monoclinic Ti5C4O in C2/m, monoclinic / DFT (r2SCAN) / volume-normalised absorption cross-section of a small spherical particle in water over 400–700 nm 11 μm²/μm³ / volume-normalised absorption cross-section of a small spherical particle in water over 700–1350 nm 10 μm²/μm³
Pt2AgZn6 in C2/m / DFT (r2SCAN) / volume-normalised absorption cross-section of a small spherical particle in water over 400–700 nm 20 μm²/μm³ / volume-normalised absorption cross-section of a small spherical particle in water over 700–1350 nm 3.4 μm²/μm³
L12 HfPt3 in Pm-3m / DFT (r2SCAN) / volume-normalised absorption cross-section of a small spherical particle in water over 400–700 nm 6.8 μm²/μm³ / volume-normalised absorption cross-section of a small spherical particle in water over 700–1350 nm 1.1 μm²/μm³
cubic Pd6Y2Si in Fm-3m, cubic / DFT (r2SCAN) / volume-normalised absorption cross-section of a small spherical particle in water over 400–700 nm 17 μm²/μm³ / volume-normalised absorption cross-section of a small spherical particle in water over 700–1350 nm 7.8 μm²/μm³
tetragonal Pt2Li3As in I41/amd, tetragonal / DFT (r2SCAN) / volume-normalised absorption cross-section of a small spherical particle in water over 400–700 nm 14 μm²/μm³ / volume-normalised absorption cross-section of a small spherical particle in water over 700–1350 nm 6.2 μm²/μm³
Y2Mg5 in Ibam / DFT (r2SCAN) / volume-normalised absorption cross-section of a small spherical particle in water over 400–700 nm 27 μm²/μm³ / volume-normalised absorption cross-section of a small spherical particle in water over 700–1350 nm 4.7 μm²/μm³
monoclinic Zr5HfN6 in C2/m, monoclinic / DFT (r2SCAN) / volume-normalised absorption cross-section of a small spherical particle in water over 400–700 nm 70 μm²/μm³ / volume-normalised absorption cross-section of a small spherical particle in water over 700–1350 nm 0.57 μm²/μm³
orthorhombic Pd3Sr2Sb2As in Immm, orthorhombic / DFT (r2SCAN) / volume-normalised absorption cross-section of a small spherical particle in water over 400–700 nm 18 μm²/μm³ / volume-normalised absorption cross-section of a small spherical particle in water over 700–1350 nm 9.5 μm²/μm³